Relaxed structures from a DFT study of atomic I adsorbed on Si-terminated TaSi2(10-12) precovered with 17.7 Ta per nm²

They can include metastable forms and reference structures, such as a clean host or a free molecule. Learned potentials proposed many of the starting structures, and made any amorphous part.

A slab (ISi60Ta54), relaxed in rev-vdW-DF2 with the first 45 atoms held:
115
Lattice="14.3049 0 0 -4.6427 10.6756 0 0 0 27.5" pbc="T T F"
Si 10.787 1.638 6
Si 6.519 2.264 6.038
Si -0.298 5.197 6
Si 9.74 5.822 6.038
Si 2.923 8.755 6
Si -1.344 9.381 6.038
Si 13.721 0.529 6.488
Si 2.636 4.087 6.488
Si 5.857 7.646 6.488
Ta 8.317 0.564 6.88
Si 4.068 1.101 6.86
Ta 11.538 4.123 6.88
Si 7.289 4.66 6.86
Ta 0.454 7.681 6.88
Si 10.509 8.218 6.86
Ta 0.257 3.004 7.31
Ta 3.478 6.563 7.31
Ta 6.698 10.121 7.31
Ta 1.67 0.107 7.74
Ta 4.891 3.665 7.74
Ta 8.112 7.224 7.74
Si 9.069 3.049 7.759
Si -2.015 6.607 7.759
Si 1.205 10.166 7.759
Si 12.182 1.921 8.132
Si 1.098 5.48 8.132
Si 4.319 9.038 8.132
Si 6.761 2.045 8.581
Si 2.493 2.671 8.62
Si 9.981 5.604 8.581
Si 5.714 6.229 8.62
Si -1.103 9.162 8.581
Si 8.935 9.788 8.62
Si 9.695 0.936 9.069
Si -1.389 4.494 9.069
Si 1.831 8.053 9.069
Si 0.042 1.508 9.442
Si 3.263 5.067 9.442
Si 6.483 8.625 9.442
Ta 4.291 0.971 9.461
Ta 7.512 4.53 9.461
Ta 10.733 8.088 9.461
Ta 10.536 3.411 9.891
Ta -0.548 6.97 9.891
Ta 2.672 10.528 9.891
Ta 11.954 0.486 10.35
Ta 4.081 7.613 10.281
Si 5.02 3.438 10.361
Ta 0.865 4.045 10.354
Si 8.277 7.002 10.373
Si -2.833 10.563 10.36
Si 8.161 2.329 10.717
Si 11.351 5.884 10.725
Si 0.286 9.449 10.687
Si 1.729 6.57 11.14
Si 2.743 2.449 11.236
Si 12.796 2.995 11.23
Si 5.952 5.986 11.165
Si 9.185 9.549 11.203
Si 4.922 10.173 11.172
Si 5.665 1.298 11.643
Si -2.161 8.387 11.6
Si 8.899 4.86 11.672
Si 10.296 1.912 12.027
Si -0.82 5.513 12.027
Ta 6.692 8.455 12.033
Si 2.422 9.064 11.957
Ta 3.513 4.918 12.139
Ta 0.34 1.377 12.179
Ta 3.347 0.171 12.44
Ta 6.56 3.758 12.405
Ta 9.78 7.328 12.506
Ta 7.937 0.825 12.798
Ta 11.173 4.404 12.837
Si 4.196 7.505 12.803
Ta 0.157 7.933 12.756
Si 12.029 0.139 13.034
Si 1.069 4.019 12.979
Si 6.706 6.227 13.524
Si -4.177 9.762 13.501
Si 3.283 2.7 13.752
Si 12.832 2.772 13.831
Si 5.104 9.997 13.844
Si 2.061 6.625 13.867
Ta -2.079 8.258 14.188
Ta 5.526 1.357 14.273
Ta 8.764 4.923 14.38
Ta 2.518 9.185 14.495
Ta 10.416 1.798 14.584
Si 7.672 2.7 14.583
Ta -0.69 5.391 14.557
Si -0.123 9.759 14.605
Si 10.895 6.237 14.687
Ta 7.999 8.246 14.747
Ta 5.215 4.297 14.818
Ta 2.153 0.471 14.948
Ta 5.23 7.798 15.086
Ta 13.34 0.597 15.156
Ta 0.658 2.815 15.203
Ta 2.454 4.719 15.332
Ta 11.524 4.022 15.882
Ta 0.476 7.573 15.911
Ta 8.22 0.579 15.952
Ta 10.323 8.805 16.017
Ta 6.439 10.057 16.147
Ta 3.798 2.216 16.339
Ta 6.959 5.876 16.262
Ta 3.035 7.283 16.443
Ta 9.047 3.237 16.718
Ta 1.056 10.578 16.719
Ta -2.025 6.676 16.761
Ta 6.357 2.712 16.886
Ta 9.573 6.056 16.909
Ta -1.532 9.418 16.916
I 7.664 4.768 18.907

A slab (ISi60Ta54), relaxed in rev-vdW-DF2 with the first 45 atoms held:
115
Lattice="14.3049 0 0 -4.6427 10.6756 0 0 0 27.5" pbc="T T F"
Si 10.787 1.638 6
Si 6.519 2.264 6.038
Si -0.298 5.197 6
Si 9.74 5.822 6.038
Si 2.923 8.755 6
Si -1.344 9.381 6.038
Si 13.721 0.529 6.488
Si 2.636 4.087 6.488
Si 5.857 7.646 6.488
Ta 8.317 0.564 6.88
Si 4.068 1.101 6.86
Ta 11.538 4.123 6.88
Si 7.289 4.66 6.86
Ta 0.454 7.681 6.88
Si 10.509 8.218 6.86
Ta 0.257 3.004 7.31
Ta 3.478 6.563 7.31
Ta 6.698 10.121 7.31
Ta 1.67 0.107 7.74
Ta 4.891 3.665 7.74
Ta 8.112 7.224 7.74
Si 9.069 3.049 7.759
Si -2.015 6.607 7.759
Si 1.205 10.166 7.759
Si 12.182 1.921 8.132
Si 1.098 5.48 8.132
Si 4.319 9.038 8.132
Si 6.761 2.045 8.581
Si 2.493 2.671 8.62
Si 9.981 5.604 8.581
Si 5.714 6.229 8.62
Si -1.103 9.162 8.581
Si 8.935 9.788 8.62
Si 9.695 0.936 9.069
Si -1.389 4.494 9.069
Si 1.831 8.053 9.069
Si 0.042 1.508 9.442
Si 3.263 5.067 9.442
Si 6.483 8.625 9.442
Ta 4.291 0.971 9.461
Ta 7.512 4.53 9.461
Ta 10.733 8.088 9.461
Ta 10.536 3.411 9.891
Ta -0.548 6.97 9.891
Ta 2.672 10.528 9.891
Ta 11.952 0.487 10.339
Si 8.256 6.999 10.348
Ta 4.091 7.613 10.337
Si 5.032 3.442 10.35
Ta 0.866 4.046 10.354
Si -2.836 10.561 10.361
Si 8.141 2.334 10.718
Si 11.362 5.894 10.702
Si 0.301 9.45 10.703
Si 2.735 2.426 11.206
Si 12.794 3.007 11.184
Si 5.956 5.996 11.194
Si 1.713 6.598 11.161
Si 9.189 9.556 11.199
Si 4.923 10.142 11.177
Si 5.69 1.293 11.64
Si -2.188 8.399 11.637
Si 8.875 4.839 11.658
Si 10.281 1.927 11.996
Si -0.812 5.501 12.01
Si 2.446 9.037 12.01
Ta 0.295 1.357 12.141
Ta 3.493 4.923 12.068
Ta 6.725 8.473 12.069
Ta 3.358 0.196 12.419
Ta 6.52 3.77 12.446
Ta 9.748 7.319 12.448
Ta 7.966 0.826 12.804
Ta 11.153 4.416 12.779
Ta 0.104 7.949 12.779
Si 12.032 0.265 12.98
Si 1.011 3.918 12.97
Si 4.204 7.375 12.996
Si 3.681 2.754 13.541
Si 6.897 6.296 13.532
Si -4.247 9.766 13.564
Si 12.82 2.822 13.726
Si 1.915 6.514 13.806
Si 5.09 10.015 13.846
Ta 5.67 1.352 14.298
Ta 8.877 4.877 14.337
Ta -2.162 8.407 14.282
Ta 10.411 1.899 14.517
Ta -0.672 5.495 14.533
Ta 2.579 9.047 14.55
Si 7.764 2.693 14.628
Si 10.937 6.272 14.628
Si -0.099 9.823 14.584
Ta 2.114 0.702 14.838
Ta 5.257 4.525 14.877
Ta 8.449 7.99 14.934
Ta 13.351 0.709 15.128
Ta 2.399 4.468 15.133
Ta 5.537 7.904 15.153
Ta 0.394 2.92 15.378
Ta 11.598 4.082 15.878
Ta 0.491 7.676 15.926
Ta 8.317 0.522 15.973
Ta 3.442 6.662 16.002
Ta 6.593 10.189 16.002
Ta 3.906 2.201 16.252
Ta 7.169 5.723 16.326
Ta -3.915 9.234 16.288
Ta -2.013 6.885 16.731
Ta 1.169 10.508 16.724
Ta 9.154 3.193 16.799
Ta 6.441 2.658 16.873
Ta 9.697 6.031 16.93
Ta -1.387 9.673 16.912
I 10 0.674 18.376

A slab (ISi60Ta54), relaxed in rev-vdW-DF2 with the first 45 atoms held:
115
Lattice="14.3049 0 0 -4.6427 10.6756 0 0 0 27.5" pbc="T T F"
Si 10.787 1.638 6
Si 6.519 2.264 6.038
Si -0.298 5.197 6
Si 9.74 5.822 6.038
Si 2.923 8.755 6
Si -1.344 9.381 6.038
Si 13.721 0.529 6.488
Si 2.636 4.087 6.488
Si 5.857 7.646 6.488
Ta 8.317 0.564 6.88
Si 4.068 1.101 6.86
Ta 11.538 4.123 6.88
Si 7.289 4.66 6.86
Ta 0.454 7.681 6.88
Si 10.509 8.218 6.86
Ta 0.257 3.004 7.31
Ta 3.478 6.563 7.31
Ta 6.698 10.121 7.31
Ta 1.67 0.107 7.74
Ta 4.891 3.665 7.74
Ta 8.112 7.224 7.74
Si 9.069 3.049 7.759
Si -2.015 6.607 7.759
Si 1.205 10.166 7.759
Si 12.182 1.921 8.132
Si 1.098 5.48 8.132
Si 4.319 9.038 8.132
Si 6.761 2.045 8.581
Si 2.493 2.671 8.62
Si 9.981 5.604 8.581
Si 5.714 6.229 8.62
Si -1.103 9.162 8.581
Si 8.935 9.788 8.62
Si 9.695 0.936 9.069
Si -1.389 4.494 9.069
Si 1.831 8.053 9.069
Si 0.042 1.508 9.442
Si 3.263 5.067 9.442
Si 6.483 8.625 9.442
Ta 4.291 0.971 9.461
Ta 7.512 4.53 9.461
Ta 10.733 8.088 9.461
Ta 10.536 3.411 9.891
Ta -0.548 6.97 9.891
Ta 2.672 10.528 9.891
Ta 4.08 7.616 10.276
Ta 11.952 0.482 10.379
Si 5.022 3.442 10.369
Ta 0.866 4.056 10.352
Si 8.248 7.005 10.362
Si -2.842 10.569 10.366
Si 8.168 2.314 10.687
Si 11.386 5.874 10.678
Si 0.258 9.446 10.681
Si 2.748 2.469 11.244
Si 12.821 2.992 11.208
Si 5.96 5.979 11.159
Si 1.718 6.581 11.162
Si 9.194 9.556 11.22
Si 4.932 10.144 11.197
Si 5.653 1.291 11.644
Si 8.922 4.837 11.602
Si -2.167 8.398 11.617
Si 2.359 9.099 11.947
Si 10.279 1.938 12.049
Si -0.812 5.523 12.014
Ta 0.322 1.362 12.201
Ta 3.533 4.939 12.178
Ta 6.708 8.435 12.159
Ta 3.332 0.187 12.434
Ta 6.603 3.722 12.384
Ta 9.819 7.289 12.403
Ta 7.933 0.866 12.798
Ta 11.189 4.4 12.78
Si 4.115 7.571 12.763
Ta 0.105 7.958 12.784
Si 1.075 4.048 12.967
Si 12.061 0.287 13.052
Si 6.729 6.105 13.498
Si 9.968 9.715 13.619
Si 3.228 2.721 13.771
Si 12.852 2.862 13.847
Si 4.908 9.875 13.828
Si 1.948 6.612 13.899
Ta 8.852 4.749 14.238
Ta -2.24 8.289 14.244
Ta 5.469 1.315 14.276
Ta -0.707 5.44 14.539
Ta 2.412 9.171 14.475
Ta 10.347 1.827 14.588
Si -0.234 9.751 14.649
Si 7.58 2.668 14.667
Si 10.885 6.171 14.659
Ta 5.224 4.198 14.781
Ta 8.437 7.608 14.762
Ta 2.067 0.494 14.897
Ta 5.095 7.428 15.017
Ta 13.44 0.847 15.209
Ta 0.731 2.962 15.23
Ta 2.609 4.838 15.435
Ta 6.812 9.71 15.409
Ta 8.198 0.524 15.937
Ta 11.522 4.022 15.906
Ta 0.395 7.58 15.959
Ta 3.74 2.162 16.341
Ta 7.078 5.51 16.255
Ta 10.212 8.987 16.328
Ta 2.954 7.557 16.558
Ta 8.995 3.299 16.735
Ta 1.106 10.453 16.741
Ta -2.071 6.757 16.775
Ta 9.598 6.036 16.94
Ta -1.582 9.511 16.945
Ta 6.314 2.544 16.957
I 8.215 10.412 17.859

A slab (ISi60Ta54), relaxed in rev-vdW-DF2 with the first 45 atoms held:
115
Lattice="14.3049 0 0 -4.6427 10.6756 0 0 0 27.5" pbc="T T F"
Si 10.787 1.638 6
Si 6.519 2.264 6.038
Si -0.298 5.197 6
Si 9.74 5.822 6.038
Si 2.923 8.755 6
Si -1.344 9.381 6.038
Si 13.721 0.529 6.488
Si 2.636 4.087 6.488
Si 5.857 7.646 6.488
Ta 8.317 0.564 6.88
Si 4.068 1.101 6.86
Ta 11.538 4.123 6.88
Si 7.289 4.66 6.86
Ta 0.454 7.681 6.88
Si 10.509 8.218 6.86
Ta 0.257 3.004 7.31
Ta 3.478 6.563 7.31
Ta 6.698 10.121 7.31
Ta 1.67 0.107 7.74
Ta 4.891 3.665 7.74
Ta 8.112 7.224 7.74
Si 9.069 3.049 7.759
Si -2.015 6.607 7.759
Si 1.205 10.166 7.759
Si 12.182 1.921 8.132
Si 1.098 5.48 8.132
Si 4.319 9.038 8.132
Si 6.761 2.045 8.581
Si 2.493 2.671 8.62
Si 9.981 5.604 8.581
Si 5.714 6.229 8.62
Si -1.103 9.162 8.581
Si 8.935 9.788 8.62
Si 9.695 0.936 9.069
Si -1.389 4.494 9.069
Si 1.831 8.053 9.069
Si 0.042 1.508 9.442
Si 3.263 5.067 9.442
Si 6.483 8.625 9.442
Ta 4.291 0.971 9.461
Ta 7.512 4.53 9.461
Ta 10.733 8.088 9.461
Ta 10.536 3.411 9.891
Ta -0.548 6.97 9.891
Ta 2.672 10.528 9.891
Ta 11.948 0.491 10.344
Ta 0.859 4.047 10.342
Si 8.254 7.003 10.347
Ta 4.091 7.618 10.329
Si 5.031 3.443 10.368
Si -2.837 10.563 10.358
Si 8.146 2.33 10.723
Si 11.369 5.885 10.694
Si 0.308 9.452 10.686
Si 1.72 6.596 11.144
Si 2.728 2.436 11.206
Si 12.8 2.995 11.209
Si 5.946 5.988 11.183
Si 9.187 9.553 11.187
Si 4.914 10.163 11.199
Si 8.906 4.842 11.617
Si -2.174 8.392 11.612
Si 5.679 1.313 11.662
Si 10.283 1.939 12.037
Si -0.82 5.519 12.021
Si 2.444 9.055 11.994
Ta 3.481 4.912 12.099
Ta 6.711 8.468 12.065
Ta 0.316 1.359 12.176
Ta 3.369 0.185 12.402
Ta 6.564 3.78 12.43
Ta 9.771 7.303 12.422
Ta 7.944 0.866 12.845
Ta 11.182 4.42 12.798
Ta 0.116 7.951 12.751
Si 1.024 3.991 12.946
Si 12.019 0.26 12.977
Si 4.202 7.373 12.967
Si 6.832 6.247 13.515
Si 10.02 9.686 13.534
Si 3.316 2.702 13.667
Si 12.792 2.8 13.841
Si 1.946 6.563 13.776
Si 5.099 10.002 13.841
Ta 8.903 4.868 14.246
Ta -2.123 8.354 14.241
Ta 5.504 1.402 14.329
Ta 2.593 9.089 14.519
Ta 10.402 1.851 14.597
Ta -0.689 5.442 14.553
Si -0.073 9.778 14.577
Si 7.595 2.802 14.657
Si 10.891 6.311 14.662
Ta 2.099 0.484 14.825
Ta 5.028 4.471 14.801
Ta 8.361 7.945 14.875
Ta 13.341 0.605 15.129
Ta 5.502 7.846 15.134
Ta 0.605 2.772 15.181
Ta 2.281 4.655 15.284
Ta 8.254 0.632 15.902
Ta 11.501 4.126 15.895
Ta 0.517 7.621 15.928
Ta 6.598 10.073 16.019
Ta 3.324 6.849 16.11
Ta 7.102 5.552 16.194
Ta -3.92 9.074 16.247
Ta 3.658 2.234 16.288
Ta 8.984 3.341 16.739
Ta -1.999 6.88 16.739
Ta 1.208 10.417 16.713
Ta 6.301 2.622 16.913
Ta 9.609 6.112 16.921
Ta -1.393 9.645 16.926
I 4.517 1.257 18.906
